Hf2TiS4Se2, neutral Se-on-S antisite (next to 2 Hf and 1 Ti) in a sheet, 27-atom host supercell by optPBE-vdW → ionization energy 5.93 eV
In4AlP2Sb3 (Imm2), (010) face, 8.8 Å thick film by PBEsol → ionization energy 4.52 eV
ordered AlP0.4Sb0.6 (R3m), (11-20) face, 6.2 Å thick film by PBEsol → ionization energy 5.10 eV
TiSiO4 (P-42_1m), (100) face, 8.7 Å thick film by PBEsol → ionization energy 7.67 eV
CsClF (I4/mmm), (110) surface, 6.0 Å film by r2SCAN → ionization energy 6.24 eV
CdHg4Se2Te3 (R3m), (11-20) face, 6.8 Å thick film by HSE12s → ionization energy 5.64 eV
CsGeSbBr6 (P312), (11-20) face, 7.2 Å thick film by r2SCAN → ionization energy 6.47 eV
LuCuO3 (Pnma), (100) surface, 12.2 Å film by HSE06 → ionization energy 6.96 eV
ordered Cd0.8Hg0.2Te (Cm), (010) face, 6.9 Å thick film by HSE06 → ionization energy 5.65 eV
Pb3SnSe4 (C2/m), (010) face, 10.7 Å thick film by HSE06 → ionization energy 4.48 eV
MgZn2O3 (P-3m1), (11-20) face, 7.5 Å thick film by r2SCAN → ionization energy 4.91 eV
Mg3SSe2 (Cc), (010) face, 6.2 Å thick film by r2SCAN → ionization energy 6.13 eV
In2Ga2STe5 (Cm), (010) face, 8.3 Å thick film by optPBE-vdW → ionization energy 5.54 eV
HgGa4P4Se (R3m), (11-20) face, 3.9 Å thick film by HISS+SOC → ionization energy 6.40 eV
double perovskite La2NiTiO6, (010) face, 8.3 Å thick film by HSE06 → ionization energy 6.39 eV
Ba2MgF6, (100) slab, ca. 8 Å thick, in the ordered crystal's own setting, outermost F sites occupied by Cl by HSE06 → ionization energy 8.08 eV
LaHCl2 (R3m), freestanding sheet, 1L nanosheet by rev-vdW-DF2 → ionization energy 7.69 eV
Ge2AlTaO6, Bi substituting for Ge in a sheet, 1 out of 6 by HSE06 (remark: doubtful) → ionization energy 3.79 eV
Cs2MnF2Cl4 (I4/mmm), (100) face, 3.4 Å thick film by r2SCAN → ionization energy 6.65 eV
ordered Sn0.25Si0.75 (Imm2), (010) face, slab thickness 6.6 Å, H-passivated by PBEsol → ionization energy 4.43 eV
ZrGeSeTe3 (Cmc2_1), freestanding sheet, 2 ML by HISS+SOC → ionization energy 5.17 eV
Ga3AlBAs5 (Cm), (010) face, 5.8 Å thick film by WC → ionization energy 5.13 eV
BaCaBiBr (R-3m), (10-11) face, 13.5 Å thick film by HISS → ionization energy 4.05 eV
WMoSSe3 (P2_1/m), freestanding sheet, 2 ML by r2SCAN+D3(BJ) → ionization energy 5.04 eV
AlSb (P4_2/mnm), (100) face, 11.2 Å thick film by PBEsol+D3(BJ) → ionization energy 4.87 eV; vs experiment: AlSb (F-43m): ionisation energy 5.2 eV
ordered CdS0.2Te0.8 (R3m), (11-20) face, 6.8 Å thick film by PBEsol → ionization energy 5.36 eV
ordered Sn0.5Ge0.5Te (Fdd2), (100) face, 15.1 Å thick film by r2SCAN → ionization energy 4.58 eV
SrZn2F6 (C2/m), (010) face, 4.0 Å thick film by LDA → ionization energy 7.87 eV
VPO5 (P4/nmm), freestanding sheet, 1L nanosheet by TASK → ionization energy 8.08 eV
SnGe5 (Cmc2_1), (110) face, slab thickness 12.3 Å, H-passivated by HISS → ionization energy 4.86 eV
ordered WS1.5Te0.5, freestanding sheet by HISS (remark: doubtful) → ionization energy 6.40 eV
CdHg4S2Se3 (Imm2), (100) surface, 6.4 Å film by BEEF-vdW → ionization energy 5.68 eV